{"formula": "Al2O3 on GaN(0001)", "case": "Ga vacancy (charge +3; 3.4 Å into the GaN from the interface at the Ga face (0001) of GaN; nearest its centre are N at 0.6 Å, N at 1.7 Å and N at 1.7 Å) in a stack", "xc": "PBEsol on HSE06 geometries", "remark": "atoms' shifts narrowly missed their lab check; one small model of the interface; the glass has partly ordered; includes a wider rearrangement of the stack; atoms move off their sites", "initial-state N 1s binding energy shift due to the defect, for a single atom 0.6 Å from the defect centre [eV]": 4.02, "defect-induced ΔEB(N 1s) (initial state, averaged over 2 atoms 1.7 Å from the defect center) [eV]": 2.33, "initial-state N 1s binding energy shift due to the defect, for a single atom 2.0 Å from the defect centre [eV]": -0.15, "initial-state O 1s binding energy shift due to the defect, for a single atom 2.8 Å from the defect centre [eV]": 2.09, "defect-induced ΔEB(Ga 2p) (initial state, one atom 3.0 Å from the defect center, lower of 2 distinct values there) [eV]": 0.26, "defect-induced initial-state Ga 2p binding-energy shift for one atom 3.0 Å from the defect center (higher-valued of 2 site types at that distance) [eV]": 1.13}
{"formula": "Si4O5N2/Si(001)", "case": "interstitial H (charge -1; 1.0 Å into the Si from the interface; nearest its centre are H at 0.0 Å, Si at 1.5 Å and O at 2.4 Å) in a stack", "xc": "PBEsol on HSE06 geometries", "remark": "atoms' shifts narrowly missed their lab check; one small model of the interface; a bond of the stack has broken", "initial-state N 1s binding energy shift due to the defect, for a single atom 3.6 Å from the defect centre [eV]": -0.23, "initial-state O 1s binding energy shift due to the defect, for a single atom 3.7 Å from the defect centre [eV]": -0.28}
{"formula": "polar-oriented GaN with Si3N4 overlayers", "case": "N dangling bond (backed by three Ga) (charge 0; spin moment 1 μB; 1.0 Å into the GaN from the interface at the N face (000-1) of GaN; nearest its centre are N at 0.0 Å, Ga at 1.9 Å and Ga at 1.9 Å) in a stack", "xc": "PBEsol on HSE06 geometries", "remark": "atoms' shifts narrowly missed their lab check; one small model of the interface", "initial-state N 1s binding energy shift due to the defect, for a single atom 0.0 Å from the defect centre [eV]": 0.11, "defect-induced ΔEB(Ga 2p) (initial state, averaged over 3 atoms 1.9 Å from the defect center) [eV]": -0.17, "initial-state N 1s binding energy shift due to the defect, for a single atom 2.9 Å from the defect centre [eV]": -0.05, "initial-state Ga 2p binding energy shift due to the defect, for a single atom 3.0 Å from the defect centre [eV]": -0.09, "defect-induced ΔEB(N 1s) (initial state, averaged over 2 atoms 3.0 Å from the defect center) [eV]": -0.04, "defect-induced ΔEB(N 1s) (initial state, one atom 3.1 Å from the defect center, lower of 2 distinct values there) [eV]": -0.06}
{"formula": "pseudomorphic Al0.25Ga0.75N/GaN(0001)", "case": "N vacancy with added H (charge 0; 0.9 Å into the GaN from the interface at the Ga face (0001) of GaN; nearest its centre are H at 0.0 Å, Ga at 1.7 Å and Ga at 1.7 Å) in a stack", "xc": "PBEsol on HSE06 geometries", "remark": "atoms' shifts narrowly missed their lab check; one small model of the interface; the alloy is an ordered stand-in", "defect-induced ΔEB(N 1s) (initial state, one atom 3.4 Å from the defect center, lower of 2 distinct values there) [eV]": 0.08, "defect-induced initial-state N 1s binding-energy shift for one atom 3.4 Å from the defect center (higher-valued of 2 site types at that distance) [eV]": 0.28, "defect-induced ΔEB(Ga 2p) (initial state, averaged over 2 atoms 3.5 Å from the defect center) [eV]": 0.05}